HISS predicts that N on C's site near the interface of SiO2 on the polar faces of 4H-SiC (3.9 Å into the 4H-SiC from interface 1, the Si face, (0001), of 4H-SiC against SiO2, at a site bonded to 4 Si) (remark: one site in one model; the same calculation in HSE06 missed its lab check) has a thermodynamic transition level ε(+1/-1) relative to the 4H-SiC valence band maximum of 3.61 eV.